Simulation summary

vacancy on the P site near the interface of HfO<sub>2</sub> and In-terminated InP (001), 2.0 Å into the InP from interface 2, the lower cation-terminated (001) face of InP against HfO2, at a site bonded to 4 In, Fermi level at the VBM of InP, against black P by r2SCAN (remark: one site in one model; not checked against measurements) → defect formation energy E<sub>f</sub> for q = +3 1.60 eV, defect formation energy E<sub>f</sub> for q = +2 1.87 eV, defect formation energy E<sub>f</sub> for q = +1 1.83 eV, defect formation energy E<sub>f</sub> for q = -2 5.06 eV
vitreous GeO<sub>2</sub>, reaction Ge-O + HCl → Ge-Cl + H-O of one molecule with one Ge-O bond, in the reactant complex for cleavage of one typical Ge–O bond (length 1.75 Å, Ge–O–Ge angle 126°, Ge center bound to 4 O, departing O to 2 Ge) by r²SCAN+rVV10 (remark: a learned potential made the glass) → Bader effective charge of the Ge being attacked 2.51 e, Bader charge q(O) of the leaving atom -1.23 e, Bader charge on the Cl atom of the molecule -0.39 e, q<sub>Bader</sub>(transferred H) 0.39 e
reaction Al(Me-amd)(C2H5)* → Al(C2H5)* + Me-amd* on Al/Cu-terminated η2-CuAl(001) (axes b < c < a), Me-amd: N,N'-dimethylacetamidinate by harmonic transition-state theory on rev-vdW-DF2 (remark: this method missed its lab check on barriers) → 200 °C forward rate constant, log10(k/s⁻¹) 2.6, 300 °C forward rate constant, log10(k/s⁻¹) 4.6, 400 °C forward rate constant, log10(k/s⁻¹) 6.0, log10 k<sub>b</sub> (s⁻¹ per site, unit coverages) at 300 °C 7.1
aqueous H<sub>2</sub>O<sub>2</sub>–NH<sub>3</sub> oxidation of the Si–H bond of SiH(GeH<sub>3</sub>)<sub>2</sub>–H as a molecular model of SiGe, +3 explicit H2O, [preassociated etchant] = 1 M, stepwise oxidation by ωB97M-V/C-PCM//B3LYP-D4 (remark: this method missed its lab check) → G<sub>rel</sub> of the reactant complex (RC) at 25 °C, with the infinitely separated reactants set to zero 42.4 kJ mol⁻¹, Gibbs energy of activation for TS1 measured from the separated reactants (Si-O formation and H transfer, 25 °C) 66.0 kJ mol⁻¹, Gibbs free energy change for forming the intermediate adduct from the separated reactants at 25 °C 51.7 kJ mol⁻¹, Gibbs energy at 25 °C of the 2nd TS (forming bond H–O, breaking bonds Si–H and O–O) minus that of the separated reactants 119.0 kJ mol⁻¹, Gibbs energy ΔG of the post-reactive complex relative to the reactants at infinite separation (25 °C) -381.5 kJ mol⁻¹
a shorted capacitor of wurtzite Al0.67Sc0.33N (0001) between Mo(110) electrodes, 8 cation planes thick, ordered alloy with zigzag chains of the rarer cation, bcc Mo strained to fit the film, abrupt single-domain model, with Nb in place of the metal of the electrode's first plane at its top interface, polarized toward the top interface by r²SCAN+rVV10 (remark: not checked against measurements) → zero-field out-of-plane polarisation of the structure at the film centre, referenced to the layered hexagonal structure 108.5 μC/cm², D at the film center 109.4 μC/cm², out-of-plane strain at the film center relative to bulk with the same in-plane lattice parameters 0.3 %, average out-of-plane polar off-centering of cations relative to anions in the bulk 0.50 Å
sublimation 1/2 Ga2(C4H7O3)2(Me)4(s) → GaC6H13O3(g) (C4H7O3 has SMILES COC(=O)C(C)[O-]), molecular solid, space group P21, 2 formula units in the primitive cell by rev-vdW-DF2 (remark: this method missed its lab check on differences between like compounds; probably too high, as the crystal has no thermal expansion or disorder) → molar entropy of sublimation at T = 298 K and p = 1 bar 222 J/(mol K)
SiH<sub>4</sub> adsorbate on a Si/Ti-terminated (131) slab of C54-type TiSi<sub>2</sub> (bulk axes a < b < c) by detailed balance with unit sticking on optB88-vdW//rev-vdW-DF2 (remark: the same calculation in rev-vdW-DF2 missed its lab check on binding energies; some starts fell apart, so it may be short-lived) → desorption rate constant at 200 °C, log10(k/s⁻¹) 5.5, desorption rate constant at 300 °C, log10(k/s⁻¹) 7.3, desorption rate constant at 400 °C, log10(k/s⁻¹) 8.5
InGaZnO4 (R3m) with Re on 11.1% of the In sites (1.4×10²¹ cm⁻³), crystal with Ga and Zn in separate layers, periodic array of neutral dopants, at the undoped r2SCAN lattice, no spin-orbit coupling by LAK on r²SCAN geometries (remark: not checked against measurements; one dopant per cell can't show mixed charge states) → number of free electrons per dopant atom 1
oxygen vacancy (V_O) in the vicinity of the β-Ga<sub>2</sub>O<sub>3</sub>(-201)/amorphous Al<sub>2</sub>O<sub>3</sub> interface, interface 1, 3.3 Å deep in β-Ga<sub>2</sub>O<sub>3</sub> by HSE06 (remark: one site in one model; a metastable level; this method missed its lab check) → charge transition level (CTL) +2/+1 with the β-Ga<sub>2</sub>O<sub>3</sub> VBM set to zero 3.26 eV, charge transition level (CTL) +1/0 with the β-Ga<sub>2</sub>O<sub>3</sub> VBM set to zero 2.86 eV
PtAl in P2<sub>1</sub>3, freestanding 1.22-nm-thick (100)-oriented thin film, 10-atomic-layer slab, both surfaces Al/Pt-terminated and cut 0.92 Å above the next Al/Pt layer, ordered Cl adlayer on the top surface at 4.2 atoms/nm² by r2SCAN → vertical distance of chlorine above the slab's uppermost atom 1.93 Å, minimum distance between adsorbed Cl and its nearest Al neighbor 2.20 Å
SiI<sub>2</sub>(ads) → SiI(ads) + I(ads) on HfSi(210) (Si termination, b < c < a setting) by r²SCAN+rVV10//rev-vdW-DF2 (remark: the same calculation in rev-vdW-DF2 missed its lab check) → E<sub>TS</sub> − E<sub>IS</sub>, with the adsorbed reactant as initial state 0.20 eV, energy of the activated complex relative to the reactant in the gas phase -3.23 eV
gaseous Hf(CF3)(NMe2)3, name: tris(dimethylamido)(trifluoromethyl)hafnium by ωB97M-V without VV10//ωB97X-D3(BJ) (remark: not checked against measurements) → mean electronic polarisability at zero frequency 24.0 Å3
intermediate in the aqueous oxidation of the Si-Si bond of SiHF-Si on an edge of a ten-atom cage cut from silicon and capped with H, as on a (100) face (a cluster model of silicon) by peracetic acid with HF, 3 further explicit waters, etchant at 1 mol/L, its parts already together, multistep oxidation; at this point: adduct by B3LYP-D4/C-PCM → r(Si–Si_leaving) 2.374 Å, d(Si–O) of the new bond 1.905 Å, ∠(new bond, bond to LG) 85 °
one S atom on free-standing graphene with a single C vacancy whose 3 rim atoms are replaced by N by r²SCAN+rVV10 (remark: r2SCAN+rVV10 missed the one such barrier measured; bonds of the sheet break open; the atom probably desorbs more easily than it passes) → ΔE‡ for passage through the sheet (from the landing site) 3.05 eV
third transition state in the aqueous cleavage of the Si-O bond of Si(OH)3-OH by H3PO4, 6 further explicit waters, etchant at 1 mol/L, associative path; at this point: Si-O breaks by ωB97M-V/SMD//B3LYP-D4 → Si–O(leaving group) Wiberg bond index 0.24, intrinsic atomic orbital partial charge on the central silicon atom 1.90 e, q<sub>IAO</sub>(leaving O) -0.75 e
interstitial oxygen near the interfaces of SiO<sub>2</sub> on the polar basal faces of 4H-SiC, 0.3 Å deep on the 4H-SiC side of interface 1, Si-face 4H-SiC(0001)/SiO<sub>2</sub>, 1 C + 1 Si bonds at q = 0, 2 Si bonds at q = -2 by HISS (remark: one site in one model; one charge is only metastable; its rebonding leaves an atom further out short of a bond; the same calculation in HSE06 missed its lab check) → ε(0/-1) − E<sub>VBM</sub>, 4H-SiC 3.85 eV
the reaction SiH2Cl2* → SiH2Cl* + Cl* on Si-terminated CoSi2(111) precovered with 1.8 PF3 per nm², 1.12 nm² cell by optB88-vdW//rev-vdW-DF2 (remark: not checked against measurements) → reaction energy relative to isolated adsorbed species, without coadsorbate interactions -0.46 eV
amorphous HfO<sub>2</sub> bearing 6.7 OH groups per square nanometer, C atom (bonded to 2 H and 2 C; one of 2 alike) of intact adsorbed butanal, areal coverage of 0.84 per square nanometer by PBEsol ΔSCF on r²SCAN+rVV10 geometries (remark: not checked against measurements; one small patch, and a learned potential made the glass; a bond of the surface opens) → core-level C 1s binding-energy shift (relative to C bonded to 2 H and 2 C in gaseous butanal, a mean over 2 such atoms) -1.62 eV
the gas-phase ligand exchange Ni(Me-amd)2 + SiH2Cl2 → Ni(Me-amd)Cl + SiH2ClN(C(CH3)(NCH3))(CH3), Me-amd: N,N'-dimethylacetamidinate by transition-state theory with Eckart tunneling on ωB97M-V//ωB97X-D3(BJ) (remark: not checked against measurements; spin-contaminated; part of the path wasn't followed, so the barrier may be higher; needs a change of spin, so may be far slower; overstated, as the saddle lies below the reactants) → common logarithm of the limiting high-pressure second-order rate constant in cm³/(molecule·s) at 100 °C via the singlet pathway -11.9, common logarithm of the limiting high-pressure second-order rate constant in cm³/(molecule·s) at 200 °C via the singlet pathway -12.6, common logarithm of the limiting high-pressure second-order rate constant in cm³/(molecule·s) at 300 °C via the singlet pathway -13.0, common logarithm of the limiting high-pressure second-order rate constant in cm³/(molecule·s) at 400 °C via the singlet pathway -13.3
Si–O bond cleavage in Si(OH)<sub>3</sub>-OAl(OH)<sub>2</sub>(H<sub>2</sub>O) (aluminum silicate cluster model) by HF<sub>2</sub>⁻ in aqueous solution, with 3 extra explicit water molecules and 1 M etchant, via an associative route by PBE0-D3(BJ)/SMD//B3LYP-D4 (remark: this method missed its lab check; the metal has fewer neighbors than in many solids, so may react far more easily than its film; the metal may hold too few waters; forms with a further bridge, which can be much lower, were left out) → per-bond log10 TST rate (rate in s⁻¹) for 1 M etchant at T = 25 °C 3.3
wurtzite GaN in P63mc, Be on Ga's site next to F on N's site, charge +1, Cs symmetry, local vibrational mode: the 5th highest of 5, in a phonon gap by r2SCAN → mode kinetic energy fraction on N at 1.71 Å from the defect's Be 0.32, proportion of the vibrational mode's kinetic energy localised on the beryllium of the defect 0.26, KE(N)/KE(mode) for N at 1.70 Å from defect Be (higher ratio of 2 such atoms) 0.10, KE(N)/KE(mode) for N at 1.70 Å from defect Be (lower ratio of 2 such atoms) 0.10, angle of the mode eigenvector to the crystallographic c axis at the defect's beryllium atom 3 °
aqueous oxidation of the Ge-Si bond of Ge(OH)-Si at a corner of a ten-atom cage cut from silicon and capped with H, as on a (111) face, with Si elsewhere (a cluster model of SiGe) by peracetic acid, 1 M etchant, +3 explicit H2O, multi-step oxidation by ωB97M-V/SMD//B3LYP-D4 (remark: this method missed its lab check) → electronic energy of the reactant complex relative to the isolated reactants -42.6 kJ mol⁻¹, electronic energy change from the separated reactants to the first transition state (forming the Si-O bond) 14.7 kJ mol⁻¹, bond-intact intermediate electronic energy relative to separated reactants -8.0 kJ mol⁻¹, electronic energy of the second transition state relative to the separated reactants (Ge-O forms, Ge-Si breaks and O-O breaks) 16.5 kJ/mol, product complex (PC) electronic energy relative to infinitely separated reactants -476.7 kJ mol⁻¹
a shorted capacitor of polar (Pca21) Hf0.5Zr0.5O2 (001) between RuAl(110) electrodes, 8 cation planes thick, ordered alloy, CsCl-type RuAl strained to fit the film, abrupt single-domain model, polarization counted from cubic fluorite, with 1/2 O added and 1/2 H added for each outermost cation at its top interface, polarized toward the top interface, planes counted from the interface that the polarization points away from by r²SCAN+rVV10 (remark: not checked against measurements) → local density of states at the Fermi energy in cation plane 7 0.0039 per eV per cation, local density of states at the Fermi energy in cation plane 8 0.052 per eV per cation
aqueous Si(SiH<sub>3</sub>)<sub>3</sub>–F + H<sub>3</sub>O⁺ acid hydrolysis reaction (Si–F cleavage, cluster model of Si following a halogen etch), 1 M etchant, +6 explicit H2O, direct reaction, no adduct formed by B3LYP-D4/C-PCM (remark: this method missed its lab check; probably too high, as the hydronium must stay beside the bond) → free-energy increase ΔG at 25 °C between the two states identified by ωB97M-V as setting the barrier 72.6 kJ mol⁻¹
Se-substituted In<sub>2</sub>O<sub>3</sub> (Ia-3, 1.04% of O atoms replaced, dopant density 4.8×10²⁰ cm⁻³), non-SOC calculation, ordered array of neutral impurities, host at its undoped r2SCAN lattice constants by TASK on r²SCAN geometries (remark: not checked against measurements) → doping-induced valence band edge shift (aligned at the host cores) -0.009 eV, unfolded weight at the valence band edge E<sub>v</sub> 94 %, Se contribution to the valence band maximum 0.3 %, change in CBM energy due to doping, with the host atom cores as reference 0.036 eV, spectral weight retained by the conduction band edge 98 %, Se-projected weight of the conduction-band edge 0.6 %
volume diffusion of aluminum in ruthenium by r2SCAN (remark: this method missed its lab check) → E<sub>a</sub> (diffusion, incl. any defect formation) 4.75 eV
first transition state in the aqueous cleavage of the Si-O bond of Si(GeH3)3-OH (a cluster model of SiGe) by OH⁻, 3 further explicit waters, etchant at 1 mol/L, associative path; at this point: Si-O forms and H transfer by ωB97M-V/SMD//B3LYP-D4 → Si–O(leaving group) Wiberg bond index 0.69, intrinsic atomic orbital partial charge on the central silicon atom 0.63 e, q<sub>IAO</sub>(leaving O) -0.92 e, Wiberg bond order (WBO) of the forming silicon–oxygen bond 0.07
one Ta atom on free-standing pristine monolayer 1H-WSe2, at 6% biaxial tension by RPBE on r²SCAN+rVV10 geometries (remark: not checked against measurements; a trap on the path costs more to leave; this method shows no barrier at that structure) → E<sub>b</sub> for penetration through the sheet, from the landing site -0.02 eV
AlH(CH<sub>3</sub>) adsorbed on the CO-precovered (6.6 nm⁻²), Al/Co-terminated CoAl(110) surface, lateral cell area: 0.91 nm² by rev-vdW-DF2 → smallest bond length between Al of the adsorbate and Co of the surface 2.32 Å, nearest-neighbour distance from adsorbate Al to surface Al 2.81 Å, smallest bond length between H of the adsorbate and Co of the surface 1.55 Å, adsorbate Al–C bond length 1.95 Å, adsorbate C–H bond length 1.10 Å, adsorbate Al–H bond length 1.86 Å
bond scission of adsorbed CHCCH(O)CHCCH that gives CHCCHCH(O)CC* and H* on rhodium (100) by optB88-vdW//rev-vdW-DF2 (remark: the same calculation in rev-vdW-DF2 missed its lab check) → E<sub>TS</sub> − E<sub>IS</sub>, with the adsorbed reactant as initial state 0.98 eV
In solute at the Σ9(114)[1-10] STGB in fcc Cu, areal solute density 1/1.08 nm⁻² by r2SCAN (remark: this method missed its lab check) → solute segregation energy to the lowest-energy site from a substitutional site in bulk Cu (negative if bound) -0.62 eV
zinc-blende InP in F-43m, O on P's site next to Si on In's site, charge +1, spin 1/2, about Cs symmetry, nucleus: Si with 1 O at 1.62 Å and 3 P at 2.30 to 2.37 Å, part of the defect, 4.22 Å from the atom with the most spin by HSE06 (remark: this charge is never the stable one; the isotropic part lacks core polarization) → ²⁹Si HFC A<sub>xx</sub> (principal value of smallest magnitude) -11.8 MHz, middle principal silicon-29 HFC value by magnitude -11.9 MHz, largest-magnitude principal value of the ²⁹Si hyperfine tensor -18.2 MHz